Calculated properties

Formula	Case	Method	Remark	Electronic energy change of the reaction, ΔE [eV]	ΔG_rxn (200 °C, each gas at 1 bar) [eV]	ΔG_rxn (300 °C, each gas at 1 bar) [eV]	ΔG_rxn (400 °C, each gas at 1 bar) [eV]
reaction Ru(tmm)(CO)3(g) + 11/2 O2(g) → Ru(s) + 7 CO2(g) + 3 H2(g)	tmm: trimethylenemethane	optB88-vdW//rev-vdW-DF2	this method missed its lab check, putting depositions too far uphill	-23.07	-25.13	-25.48	-25.84
conversion of one Mo(C6H6)2(g) with 6 N2H4(g) to Mo(s), releasing 12 HCN(g) and 12 H2(g)	-	r2SCAN+rVV10//rev-vdW-DF2	this method missed its lab check, putting depositions too far uphill	14.71	-0.43	-2.88	-5.36
reaction Ta((CH3)3CN)(N(CH3)2)3(g) + 3 [Al(CH3)2Cl]2(g) → Al3Ta(s) + 3 Al(CH3)Cl2(g) + CH3C(CH2)CH3(g) + 3 CH3NCH2(g) + 3/2 C2H4(g) + HCN(g) + 2 H2(g) + 5 CH4(g)	-	optB88-vdW//rev-vdW-DF2	this method missed its lab check, putting depositions too far uphill	9.41	0.42	-1.25	-2.90
the reaction MoCl4(g) + 6 SiH2I2(g) → MoSi2(s) + SiCl4(g) + 3 SiI4(g) + 6 H2(g)	-	rev-vdW-DF2	this method missed its lab check, putting depositions too far uphill	-4.48	-5.28	-5.41	-5.56
reaction Co(acac)2(g) + 3 AlH(CH3)2(g) → CoAl(s) + 2 AlH2(CH3)(g) + 2 CH2CCHCCH(g) + 4 CO(g) + 17/2 H2(g)	acac: acetylacetonate	r2SCAN+rVV10//rev-vdW-DF2	this method missed its lab check, putting depositions too far uphill	17.14	6.91	5.21	3.52
reaction 3 IrCp(CO)2(g) + 5 SiH3CH3(g) → Ir3Si5(s) + 3 CpH(g) + 5/2 C2H4(g) + 6 CO(g) + 17/2 H2(g)	-	r2SCAN+rVV10//rev-vdW-DF2	this method missed its lab check, putting depositions too far uphill	2.94	-4.81	-6.24	-7.66
reaction 5/8 Mo3Si(s) + Si2Cl6(g) → 3/8 Mo5Si3(s) + 3/2 SiCl4(g)	-	r2SCAN+rVV10//rev-vdW-DF2	not checked against measurements	-0.54	-0.81	-0.86	-0.91
reaction Ir(MeCp)(chd)(g) + 63/2 H2O2(g) → Ir(s) + 12 CO2(g) + 39 H2O(g)	chd: 1,3-cyclohexadiene	optB88-vdW//rev-vdW-DF2	this method missed its lab check, putting depositions too far uphill	-98.08	-110.71	-113.21	-115.64
reaction Ni(CH2CHCH2)Cp(g) + Si2H6(g) → NiSi2(s) + CpH(g) + CH3CHCH2(g) + 2 H2(g)	-	optB88-vdW//rev-vdW-DF2	this method missed its lab check, putting depositions too far uphill	-2.27	-3.31	-3.53	-3.75
the reaction Nb(N(CH3)2)5(g) + Si2H6(g) → NbSi2(s) + 5 CH3NCH2(g) + 11/2 H2(g)	-	RPBE//rev-vdW-DF2	this method missed its lab check, putting depositions too far uphill	3.02	-3.56	-4.73	-5.91
reaction 8/3 IrAl(s) + Ir(acac)(CO)2(g) → 4/3 Al2O3(s) + 11/3 Ir(s) + 21/4 C(s) + 7/4 CH4(g)	acac: acetylacetonate	RPBE//rev-vdW-DF2	this method missed its lab check, putting depositions too far uphill	-7.73	-7.38	-7.28	-7.18
reaction Co(acac)2(g) + 2 SiH3Cl(g) → CoSi2(s) + 3 C2H2(g) + 4 CO(g) + 6 H2(g) + 2 HCl(g)	acac: acetylacetonate	optB88-vdW//rev-vdW-DF2	this method missed its lab check, putting depositions too far uphill	12.96	3.47	1.80	0.12
reaction 6 Al(N(CH3)2)3(g) + TiCpCl3(g) → Al3Ti(s) + 3 AlCl(g) + 18 CH3NCH2(g) + 5/2 C2H2(g) + 9 H2(g)	-	r2SCAN+rVV10//rev-vdW-DF2	this method missed its lab check, putting depositions too far uphill	39.75	17.64	13.77	9.88
reaction RhH(PF3)4(g) + Al(CH3)3(g) → RhAl(s) + 4 PF3(g) + C2H6(g) + CH4(g)	-	optB88-vdW//rev-vdW-DF2	this method missed its lab check, putting depositions too far uphill	-1.42	-4.01	-4.52	-5.02
reaction Rh(acac)(cod)(g) + 11/2 N2H4(g) → Rh(s) + 11 HCN(g) + 2 CO(g) + 15 H2(g)	acac: acetylacetonate, cod: 1,5-cyclooctadiene	optB88-vdW//rev-vdW-DF2	this method missed its lab check, putting depositions too far uphill	15.64	-3.14	-6.19	-9.28
formation of solid TiSi2 from Ti(CH3)Cl3(g) and 6 SiHCl3(g) with release of SiCl3CH3(g), 3 SiCl4(g) and 6 HCl(g)	-	optB88-vdW//rev-vdW-DF2	this method missed its lab check, putting depositions too far uphill	4.23	2.80	2.52	2.23
reaction 5/2 Mo(s) + CH3OH(g) → Mo2C(s) + 1/2 MoO2(s) + 2 H2(g)	-	optB88-vdW//rev-vdW-DF2	not checked against measurements	-1.53	-2.25	-2.31	-2.38
the reaction IrH(PF3)4(g) + 2 SiH3Cl(g) → IrSi(s) + 4 PF3(g) + SiCl2(g) + 7/2 H2(g)	-	RPBE//rev-vdW-DF2	this method missed its lab check, putting depositions too far uphill	1.67	-2.45	-3.21	-3.97
reaction 7/12 WSi2(s) + SiH3N(CH3)2(g) → 1/4 Si3N4(s) + 17/12 SiC(s) + 7/12 WC(s) + 9/2 H2(g)	-	optB88-vdW//rev-vdW-DF2	not checked against measurements	-1.80	-4.07	-4.40	-4.74
reaction Mo(s) + O2(g) → MoO2(s)	-	optB88-vdW//rev-vdW-DF2	not checked against measurements	-6.56	-5.61	-5.42	-5.23
reaction Ti(N(CH3)2)4(g) + Al(CH3)3(g) → TiAl(s) + 4 HCN(g) + 1/2 H2(g) + 7 CH4(g)	-	optB88-vdW//rev-vdW-DF2	this method missed its lab check, putting depositions too far uphill	4.27	-2.49	-3.74	-4.98
the reaction W((CH3)3CN)2(N(CH3)2)2(g) + H2(g) → W(s) + 2 CH3C(CH2)CH3(g) + 2 CH3NCH2(g) + 2 NH3(g)	-	rev-vdW-DF2	this method missed its lab check, putting depositions too far uphill	2.70	-0.64	-1.30	-1.96
reaction of gaseous Pt(CH2CHCH2)2 with 1/3 Si3H8(g) to give solid PtSi, 2 CH3CHCH2(g) and 1/3 H2(g)	-	r2SCAN+rVV10//rev-vdW-DF2	this method missed its lab check, putting depositions too far uphill	-3.65	-4.27	-4.42	-4.57
reaction 3 Rh(CH2CHCH2)(CO)2(g) + 4 SiH4(g) → Rh3Si4(s) + 3 CH3CHCH2(g) + 6 CO(g) + 13/2 H2(g)	-	rev-vdW-DF2	this method missed its lab check, putting depositions too far uphill	-3.66	-8.90	-9.94	-10.97